DFT results

Crystal; Case; Functional; Remark; C_Q(⁶⁷Zn) [MHz]; EFG asymmetry parameter η
amorphous InGaZnO4 (cooled at 3 K/ps); "Zn atom (bonded to 3 O and 1 H; to 4 O without the defect; 1.70 Å from the defect) at an O vacancy holding two H (charge +2; as one H on metal and a hydroxyl; the missing O was bonded to 1 In, 1 Ga and 2 Zn; nearest metals Ga at 1.9 Å, Zn at 2.1 Å, Zn at 2.5 Å, In at 2.6 Å and Ga at 3.5 Å)"; DFT-r2SCAN; "such values missed their lab check; a learned potential made the glass; includes a lasting rearrangement of the glass"; 14.1; 0.56